According to RPBE//r²SCAN+rVV10, the reaction Ga(C2H5)3(g) → Ga(C2H5)2* + C2H5* (dissociative adsorption; the two halves go to facing atoms of two dimer rows) at whichever two nearby dimer atoms give the lowest path (bare Si and bare Si) on 2×1-reconstructed clean Si(001) (2.36 nm² cell) (remark: not checked against measurements) has an E_ads before reaction (negative = bound) of 0.08 eV and an energy of reaction from isolated reactants to product, at the best site identified of -1.75 eV.
At the r²SCAN+rVV10 level, the reaction O-Co(C5H5)* + H2O → O-Co(OH)* + CpH (co-reactant's ligand exchange; following O-H* + CoCp2 → O-Co(C5H5)* + CpH; the grafted Co is bonded to one O and one OH of the surface) on OH-terminated α-cristobalite SiO2(101), 4.9 single SiOH/nm² (1.63 nm² cell) (remark: not checked against measurements; its electronic state is in doubt; the reference surface isn't in its lowest form; the reference surface relaxed to a lower form) shows an E_ads before reaction (negative = bound) of -0.89 eV.